DFT results

1. Ca2GaSn (Amm2): DFT (r2SCAN) formation enthalpy -0.68 eV per atom
2. CaCd<sub>24</sub>Be<sub>7</sub>O<sub>32</sub> (Cm, #8): hybrid DFT (HSE06) formation enthalpy -1.41 eV per atom
3. CoAuSn<sub>2</sub> (P-3m1, #164): DFT-PBEsol formation enthalpy -0.17 eV per atom
4. MgPdIn<sub>3</sub> (C2/m, #12): r2SCAN+rVV10 formation enthalpy -0.29 eV per atom